DFT results

Q: What does optB88-vdW//rev-vdW-DF2 give for the reaction H2* + O* → OH* + H* on Si-terminated Mo3Si(110) precovered with 14.8 O per nm² (1.35 nm² cell) (remark: the same calculation in rev-vdW-DF2 missed its lab check on clean surfaces' barriers; the surface itself rearranges; the layer rearranges into a higher form than its reference, and a lower one may exist; the layer has a lower arrangement that the search missed)?
A: The reverse barrier referenced to the products adsorbed separately is 2.77 eV.

Q: What does RPBE//rev-vdW-DF2 give for O2* → 2 O* on CO-precovered Rh(111) (9.9 CO/nm²) (1.01 nm² cell)?
A: The reverse barrier referenced to the products adsorbed separately is 2.45 eV and the change in apparent activation energy relative to the clean surface, both measured from the gas phase is 1.13 eV.

Task: estimate the rev-vdW-DF2 result for decomposition of adsorbed HCOOH to adsorbed HCO and adsorbed OH on Mo(321) with 10.8 preadsorbed F atoms per nm² (1.11 nm² cell) (remark: this method missed its lab check on clean surfaces' barriers; the layer rearranges into a higher form than its reference, and a lower one may exist).
Answer: reverse barrier referenced to the products adsorbed separately 1.40 eV

Task: estimate the RPBE//rev-vdW-DF2 result for the SiH2Cl2* → SiHCl2* + H* elementary reaction on Si-terminated IrSi ((011) facet, axes b < a < c) with an Ir precoverage of 19.1 per nm² (1.57 nm² cell) (remark: an adsorbed state may be short-lived; the saddle is mainly another motion than the bond's breaking).
Answer: reverse barrier referenced to the products adsorbed separately 2.04 eV